Calculated properties

tetragonal AsTaW2 (#129); r2SCAN; volumetric mass density: 15.57 g cm⁻³; energy above the convex hull of competing phases: 121 meV atom⁻¹; energy of cohesion: 6.89 eV/atom; total density of states (TDOS) at EF: 0.34 per eV per atom
monoclinic Ba2O13Ti6 (#12); r2SCAN+U+rVV10; computed minimum direct band gap: 0.85 eV
trigonal ordered Cd0.5Zn0.5O (#156); r2SCAN; ΔEf: -1.35 eV/atom
TaS2 (P-6c2); r2SCAN+rVV10; layer exfoliation energy: 18.3 meV/Å²
trigonal AuPb4Pt3 (#164); r2SCAN; volumetric mass density: 14.39 g cm⁻³; energy above the convex hull of competing phases: 9 meV atom⁻¹; energy of cohesion: 4.21 eV/atom; total density of states (TDOS) at EF: 0.45 per eV per atom
tetragonal Ga2KPt2Zn (#129); r2SCAN+rVV10; bulk modulus: 55 GPa
orthorhombic Ba17Ge12KLi9Sc9Si6 (#25); r2SCAN+rVV10; ΔEf: -0.64 eV/atom
trigonal Te21Zr19 (#157); r2SCAN; bulk modulus: 83 GPa
tetragonal BaGaLiMgN4Si (#82); r2SCAN+rVV10; cell volume per atom: 12.2 A^3/atom
cubic BaMoO3; r2SCAN; bulk modulus: 184 GPa
tetragonal As4Be2GeSi (#82); r2SCAN; volumetric mass density: 4.49 g cm⁻³; energy above the convex hull of competing phases: 0 meV atom⁻¹; energy of cohesion: 3.72 eV/atom
monoclinic Al3As2GaP2 (#5); HISS; computed HISS band gap: 2.46 eV; computed excess of the smallest direct bandgap over the fundamental bandgap at the HISS level: 0.00 eV